Calculated properties

We ran PBEsol on Ta at the (11-21)[1-100] symmetric tilt grain boundary in hcp Ru (one solute atom per 0.84 nm²) (remark: only its sign in r2SCAN was checked against measurements) and found that its Rice-Wang strengthening energy per solute atom (positive = strengthening, negative = embrittling), solute in its most stable site on either fracture surface is -0.25 eV.
We ran r2SCAN-D4/SMD//B3LYP-D4 with no outer waters on the association equilibrium [WO4]²⁻ + C3H4O4 ⇄ [WO2(C3H2O4)(OH)2]²⁻ in aqueous medium (ligand, in any protonation state: malonate) (remark: not checked against measurements, and ωB97M-V/SMD's mean absolute error on binding constants is 8.1 log units) and found that its log K value for the reaction at 25 °C is 9.2.
We ran r2SCAN on the (Hf_In–O_i) defect complex in c-indium oxide (defect charge +1, C1 point symmetry) and found that its length of the defect's O-O bond is 1.478 angstrom and its net μ_spin is 0 μ_B.
We ran ωB97M-V//ωB97X-D3(BJ) on the gas-phase dissociation MoOBr2 → MoBr2 + O (remark: not checked against measurements) and found that its BDE at 0 K is 6.50 eV.
We ran r2SCAN with semicore states on an O atom (bonded to 2 In and 1 Ga at 1.84 to 2.16 Å) in a-In–Ga–Zn–O with cation ratio In:Ga:Zn = 1:3:2 (quenched, defect-free, sample ID 3) (remark: such values missed their lab check; a learned potential made the glass) and found that its ¹⁷O quadrupolar coupling constant C_Q is 5.40 MHz.
We ran r2SCAN+rVV10//rev-vdW-DF2 on an adlayer of chd on Rh(111) (1.57 nm² cell, chd: 1,3-cyclohexadiene) (remark: not checked against measurements; a forced packing, past saturation; the slab's lower magnetic state isn't used) and found that its average adsorption energy per adsorbate at a coverage of 3.2 nm⁻² (negative if bound) is -1.96 eV.
We ran r2SCAN on R3m-phase InGaZnO4 doped on the In site at Lu/(Lu + In) = 25 at.% (3.1×10²¹ Lu atoms/cm³) (crystal with Ga and Zn in separate layers, periodic array of neutral dopants, at the undoped r2SCAN lattice, site symmetry 3m) (remark: not checked against measurements) and found that its average distance from Lu to its nearest neighbors is 2.208 angstrom, its minimum nearest-neighbor bond length d_min of Lu is 2.197 angstrom, its d_max(Lu–NN) is 2.219 angstrom, its shift of Lu away from its nominal lattice site is 0.08 angstrom and its average bond length of the replaced host atom before doping is 2.188 angstrom.
When B1-phase GaN with Er occupying 8.33% of cation sites (stress-free, Ga44Er4N48 SQS supercell, one configuration) is calculated with r2SCAN+rVV10, the ECN of Ga is 5.8, the mean bond distance of Ga to its bonded neighbours is 2.116 angstrom, the ECN of Er is 6.0, the mean bond distance of Er to its bonded neighbours is 2.282 angstrom, the ECN of N is 5.8 and the mean bond distance of N to its bonded neighbours is 2.126 angstrom.
We ran r2SCAN+rVV10//rev-vdW-DF2 on SiHN(C(CH3)(NCH3))(CH3)* → Me-amd* + SiH* on Si-terminated IrSi(011) (b < a < c) (Me-amd: N,N'-dimethylacetamidinate) (remark: the same calculation in rev-vdW-DF2 missed its lab check; the saddle has no imaginary mode on a rigid slab) and found that its activation energy from the adsorbed reactant is 0.90 eV.
We ran r2SCAN on a Zn atom (bonded to 4 O; 3.46 Å from the defect) at an O vacancy (charge +2; the missing O was bonded to 4 In; nearest metals In at 2.1 Å, In at 2.2 Å, In at 2.4 Å, In at 2.8 Å and Zn at 3.0 Å) in amorphous oxide of In and Zn in the atomic ratio 1:2 (remark: not checked against measurements; a learned potential made the glass; includes a lasting rearrangement of the glass; without the cell's charged background, about 0.2 eV higher per unit of positive charge; with the core hole its sign may differ) and found that its Zn 1s binding energy shift without final-state effects, relative to the Zn average in the defect-free film is 0.12 eV and its initial-state Zn 1s core-level shift (CLS) from the same atom's binding energy in the pristine structure is 0.25 eV.
We ran r2SCAN+rVV10 on the reaction Co* + 4 PF3(g) → Co(PF3)4(g) at the added Co atom (originally bonded to 3 Co) on adatom on Co(0001) (1.31 nm² supercell) (remark: not checked against measurements; a structure isn't fully relaxed) and found that its overall reaction energy, normalised to the number of atoms removed is -2.75 eV.
When vacancy-mediated aluminum diffusion on the indium sublattice in zinc-blende indium phosphide (path: the lowest for long-range travel, charge -3) is calculated with r2SCAN (remark: this method missed its lab check), the diffusion barrier at -1.5% volume change under isotropic (hydrostatic) strain is 2.143 eV, the diffusion barrier at +1.5% volume change under isotropic (hydrostatic) strain is 2.186 eV, the migration energy at -2% biaxial strain in the (001) plane for the most favorable orientation is 1.939 eV, the migration energy at +2% biaxial strain in the (001) plane for the most favorable orientation is 2.054 eV, the Em under [110] uniaxial stress at -1% strain (most favourable orientation) is 2.099 eV and the Em under [110] uniaxial stress at +1% strain (most favourable orientation) is 2.150 eV.